First-principles data

Compound; Symmetry; Functional; Atomic volume [Å3/atom]
tetragonal BaO₆SrZr₂; #123; MACE-MPA-0 (machine-learned potential); 15